Relaxed structures from a DFT study of Al on Ge's site next to S on Ge's site in Ge (Fd-3m); at the measured lattice

They can include metastable forms, forms that only their symmetry keeps from distorting, and reference structures, such as a clean host or a free molecule. Many lattices were held, and may come from another functional. Learned potentials proposed many of the starting structures, and made any amorphous part.

A supercell with the defect (1 Al, 214 Ge and 1 S atoms, charge +1), relaxed in r2SCAN:
216
Lattice="-16.9712 0.0001 0 -0.0001 16.9732 0 0 0 -16.9735" pbc="T T T"
Ge -16.257 0.739 -16.259
Ge -10.606 0.706 -16.264
Ge -4.969 0.652 -16.267
Ge -13.428 3.544 -16.258
Ge -7.786 3.531 -16.269
Ge -2.09 3.543 -16.258
Ge -16.256 6.373 -16.258
Ge -10.607 6.365 -16.267
Ge -4.951 6.369 -16.269
Ge -13.436 9.194 -16.267
Ge -7.783 9.191 -16.267
Ge -2.123 9.194 -16.264
Ge -16.269 12.015 -16.269
Ge -10.61 12.019 -16.266
Ge -4.958 12.002 -16.251
Ge -7.799 14.844 -16.251
Ge -2.177 14.833 -16.266
Ge -13.432 14.85 -16.269
Ge -12.019 2.121 -14.853
Ge -6.357 2.131 -14.861
Ge -3.551 4.947 -14.855
Ge -9.193 4.952 -14.852
Ge -12.019 7.782 -14.853
Ge -6.367 7.781 -14.85
Ge -0.708 7.782 -14.853
Ge -14.848 10.608 -14.851
Ge -9.194 10.607 -14.852
Ge -12.02 13.434 -14.85
Ge -6.372 13.429 -14.85
Ge -0.697 13.445 -14.861
Ge -14.854 16.251 -14.856
Ge -0.707 2.122 -14.828
Ge -14.846 4.954 -14.849
Ge -3.539 10.598 -14.844
Ge -9.203 16.263 -14.844
Ge -3.54 16.262 -14.828
Ge -13.442 0.71 -13.442
Ge -7.774 0.698 -13.443
Ge -2.125 0.704 -13.421
Ge -16.257 3.544 -13.427
Ge -10.609 3.535 -13.437
Ge -4.952 3.532 -13.43
Ge -13.434 6.367 -13.434
Ge -7.781 6.364 -13.436
Ge -2.119 6.358 -13.442
Ge -16.266 9.192 -13.437
Ge -10.608 9.193 -13.436
Ge -4.953 9.189 -13.429
Ge -13.436 12.02 -13.436
Ge -7.784 12.017 -13.43
Ge -2.131 12.028 -13.443
Ge -10.612 14.849 -13.429
Ge -4.963 14.839 -13.427
Ge -16.268 14.85 -13.43
Ge -14.85 2.12 -12.021
Ge -9.189 2.123 -12.03
Ge -3.54 2.122 -12.013
Ge -12.019 4.952 -12.023
Ge -6.367 4.954 -12.021
Ge -0.709 4.951 -12.021
Ge -14.849 7.781 -12.023
Ge -9.192 7.782 -12.022
Ge -3.536 7.776 -12.027
Ge -12.019 10.609 -12.022
Ge -6.364 10.609 -12.018
Ge -0.706 10.612 -12.03
Ge -14.847 13.434 -12.021
Ge -9.192 13.437 -12.018
Ge -3.537 13.435 -12.016
Ge -12.025 16.266 -12.027
Ge -6.366 16.265 -12.016
Ge -0.707 16.262 -12.013
Ge -16.264 0.706 -10.605
Ge -10.609 0.704 -10.608
Ge -4.954 0.703 -10.601
Ge -13.437 3.535 -10.608
Ge -7.783 3.534 -10.609
Ge -2.123 3.536 -10.605
Ge -16.265 6.364 -10.608
Ge -10.608 6.365 -10.608
Ge -4.952 6.371 -10.611
Ge -13.435 9.193 -10.608
Ge -7.781 9.194 -10.606
Ge -2.125 9.192 -10.608
Ge -16.266 12.019 -10.609
Ge -10.607 12.021 -10.605
Ge -4.953 12.022 -10.599
Ge -13.43 14.85 -10.611
Ge -7.78 14.848 -10.599
Ge -2.126 14.848 -10.601
Ge -12.026 2.124 -9.192
Ge -6.37 2.122 -9.196
Ge -0.712 2.117 -9.194
Ge -14.848 4.953 -9.196
Ge -9.193 4.953 -9.196
Ge -3.538 4.959 -9.204
Ge -12.019 7.782 -9.196
Ge -6.364 7.785 -9.194
Ge -0.705 7.775 -9.192
Ge -14.847 10.608 -9.197
Ge -9.189 10.612 -9.192
Ge -3.532 10.614 -9.188
Ge -12.016 13.438 -9.194
Ge -6.357 13.444 -9.182
Ge -0.707 13.432 -9.196
Ge -14.841 16.264 -9.204
Ge -9.187 16.27 -9.188
Ge -3.538 16.264 -9.189
Ge -13.444 0.701 -7.772
Ge -7.769 0.703 -7.768
Ge -2.125 0.704 -7.776
Ge -16.268 3.532 -7.786
Ge -10.609 3.535 -7.783
Ge -4.956 3.549 -7.797
Ge -13.435 6.366 -7.782
Ge -7.782 6.37 -7.782
Ge -2.128 6.357 -7.772
Ge -16.265 9.192 -7.783
Ge -10.606 9.195 -7.78
Ge -4.952 9.199 -7.777
Ge -13.431 12.02 -7.782
Ge -7.777 12.024 -7.775
Ge -2.126 12.032 -7.768
Ge -16.251 14.846 -7.797
Ge -10.602 14.85 -7.777
Ge -4.946 14.856 -7.76
Ge -14.859 2.132 -6.358
Ge -9.194 2.123 -6.372
Ge -3.571 2.119 -6.391
Ge -0.697 4.942 -6.358
Ge -12.018 4.955 -6.371
Ge -6.37 4.953 -6.373
Ge -14.846 7.783 -6.371
Ge -9.191 7.786 -6.367
Ge -3.535 7.785 -6.367
Ge -12.015 10.61 -6.367
Ge -6.357 10.62 -6.359
Ge -0.706 10.607 -6.372
Ge -14.848 13.431 -6.373
Ge -9.181 13.445 -6.358
Ge -0.71 16.231 -6.392
Ge -12.016 16.267 -6.367
Ge -3.516 13.461 -6.342
Ge -6.341 16.286 -6.342
Ge -16.268 0.656 -4.966
Ge -10.602 0.704 -4.952
Ge -13.43 3.534 -4.952
Ge -2.173 3.532 -4.967
Ge -7.799 3.55 -4.956
Ge -16.266 6.371 -4.952
Ge -10.611 6.372 -4.953
Ge -4.961 6.372 -4.96
Ge -13.429 9.19 -4.953
Ge -7.778 9.2 -4.951
Ge -2.124 9.199 -4.952
Ge -16.25 12.002 -4.956
Ge -10.602 12.023 -4.951
Ge -13.429 14.841 -4.96
Ge -4.922 0.726 -4.917
Ge -4.946 12.04 -4.946
Ge -7.762 14.856 -4.945
Ge -2.102 14.879 -4.917
Ge -6.392 2.122 -3.57
Ge -0.663 2.166 -3.583
Ge -14.85 4.951 -3.553
Ge -0.707 13.41 -3.57
Ge -12.01 2.125 -3.542
Ge -9.201 4.962 -3.54
Ge -3.537 4.973 -3.539
Ge -12.022 7.779 -3.539
Ge -6.364 7.786 -3.538
Ge -0.704 7.791 -3.542
Ge -14.839 10.6 -3.54
Ge -9.185 10.616 -3.535
Ge -3.537 10.615 -3.539
Ge -12.015 13.438 -3.538
Ge -6.34 13.461 -3.519
Ge -14.827 16.265 -3.539
Ge -9.186 16.265 -3.539
Al -3.488 16.313 -3.491
Ge -4.966 3.532 -2.172
Ge -16.268 14.836 -2.172
Ge -13.419 0.706 -2.124
Ge -7.777 0.706 -2.121
S -2.081 0.748 -2.087
Ge -16.256 3.545 -2.091
Ge -10.605 3.538 -2.122
Ge -13.44 6.361 -2.118
Ge -7.771 6.358 -2.127
Ge -2.123 6.382 -2.124
Ge -16.262 9.196 -2.121
Ge -10.606 9.195 -2.123
Ge -4.952 9.199 -2.124
Ge -13.443 12.03 -2.127
Ge -7.768 12.034 -2.125
Ge -2.123 12.024 -2.121
Ge -10.602 14.85 -2.124
Ge -4.921 14.881 -2.102
Ge -14.826 2.122 -0.709
Ge -9.194 2.117 -0.713
Ge -3.585 2.165 -0.659
Ge -6.356 4.94 -0.699
Ge -12.018 4.952 -0.71
Ge -0.707 4.975 -0.709
Ge -14.848 7.783 -0.71
Ge -9.188 7.775 -0.709
Ge -3.539 7.789 -0.708
Ge -12.026 10.613 -0.709
Ge -6.37 10.607 -0.709
Ge -0.712 10.607 -0.713
Ge -14.86 13.445 -0.699
Ge -9.194 13.432 -0.709
Ge -3.571 13.41 -0.709
Ge -6.392 16.231 -0.709
Ge -0.664 16.217 -0.659
Ge -12.012 16.263 -0.708
